When antiperovskite CdCNi₃ is calculated with DFT (PBEsol) (remark: without LO-TO splitting), the highest zone-center phonon frequency is 553 cm⁻¹.